Simulation summary

Formula & Space group & Case & Theory & Remark & Result \\
\hline
AlCuNiTa & #216 & - & LDA & - & ΔHf -0.30 eV per atom \\
Ga4In2PAs5 & #25 & ε_[001] = -1.2%, uniaxial & HSE & - & d_max from Ga to its first coordination shell 2.475 Å; average transverse strain 0.390 % \\
Zr3Ge2Sn & #156 & - & mBEEF & doubtful: it includes the strain energy of another functional's geometry & ΔHf 0.05 eV per atom \\
ordered In0.5Al0.5As0.5Sb0.5 & #17 & - & HSE & - & calculated band gap 0.84 eV \\
Pt2ScYMg & #119 & biaxial ε∥ = +1%, (001) plane & HSE & - & N(E) within ~0.2 eV of EF 0.515 states/eV per atom; energy difference ΔE with respect to the unstrained lattice 1.618 meV/atom; average in-plane stress (tensile positive) 1.293 GPa \\
LiNi5 & #123 & - & PBEsol+DMFT & - & calculated band gap 0.00 eV \\
Al2TlMn & #139 & - & HISS & not the ground state & N(E) within ~0.2 eV of EF 0.381 states/eV per atom; spin polarisation near the Fermi level -18.85 %; maximum atom-resolved spin moment 4.495 Bohr magnetons \\
Li3HF2 & C2/c & - & GGA-PBEsol & doubtful & electron effective mass 1.02 mₑ \\
CaC2N2Se2 & #15 & ε_[010] = +1.2%, uniaxial & r2SCAN+D3(BJ) & - & energy difference ΔE with respect to the unstrained lattice 0.322 meV/atom; uniaxial stress (tension positive) 0.473 GPa \\
AlTa2C MAX phase & - & biaxial ε∥ = +1.2%, (10-10) plane & r2SCAN+SOC & - & N(E) within ~0.2 eV of EF 0.335 states/eV per atom; energy difference ΔE with respect to the unstrained lattice 4.708 meV/atom; average in-plane stress (tensile positive) 4.474 GPa \\
PbSrS2 & #166 & - & HSE & - & lowest optical phonon frequency at Γ (imaginary shown as negative) 52.15 1/cm \\
NiCuHf & #107 & lattice fixed to that of HfPdNi & HSE & - & calculated band gap 0.00 eV \\